Computed values

Task: estimate the HSE result for missing O atom near the interface of an Al₂SiO₅ film on GaN(0001) (5.0 Å into the amorphous Al2SiO5 from interface 1, the Ga face, (0001), of GaN against Al2SiO5, at a site bonded to 2 Al + 1 Si) (remark: one site in one model).
Answer: net spin moment (charge state 0) 0.00 μB and shortest distance across the vacancy, Si-Al (charge state 0) 2.40 Å

Task: estimate the HSE result for Zn on Al's site near the interface of amorphous Al2O3 on amorphous InGaZnO4 (2.0 Å into the amorphous Al2O3 from interface 2, at a site bonded to 4 O) (remark: one site in one model).
Answer: net spin moment (charge state 0) 1 μB, length of the Zn atom's shortest bond, to O (charge state 0) 1.860 Å, intrinsic atomic orbital (IAO) charge of the Zn atom (charge state 0) 1.56 e and largest Hirshfeld spin of one atom, on O (charge state 0) 0.76 μB